Calculated properties

Formula, Space group, Method, Remark, Alloy formation enthalpy from the Cmcm parent compounds BaScCuTe3 and BaScCuSe3 [meV per atom]
Cu2Sc2Ba2TeSe5, "Amm2, No. 38", hybrid DFT (HSE06), doubtful: it includes the strain energy of another functional's geometry, 20.57